Calculated properties

Calculations on Ti4Ir5Cu [P4/mmm] with r²SCAN (remark: elastically unstable) yield a volumetric mass density of 13.9 g/cm^3.
Calculations on Mo3Y2Ge4 [Pnma] with r²SCAN yield an Y-4d N(EF) per eV per Y atom of 0.23, a Mo-4d N(EF) per eV per Mo atom of 0.60, a Ge-4s N(EF) per eV per Ge atom of 0.007 and a Ge-4p N(EF) per eV per Ge atom of 0.071.
With r2SCAN+U, we obtain for InCrBF6 [P1] a hole band mass in a direction inclined at 7° to [100] of 4.3 m0, an effective hole mass along a direction tilted 14° from the normal to the a–b plane of 8.2 m0 and a hole effective mass mh* at 18° from [010] of 14 m0.
Calculations on Os2PrSi2 [I4/mmm] with r²SCAN yield a density of states at the Fermi energy of 0.46 per eV per atom.